Computed values

Formula & Space group & Theory & Atomic volume [Å³/atom] \\
\hline
C3 Ge3 Si1 Sn1 & Cm & r²SCAN & 14.8 \\
Pt-Co-Ni-Al compound Pt2Co3Ni2Al7 & P2/m & r²SCAN & 12.5 \\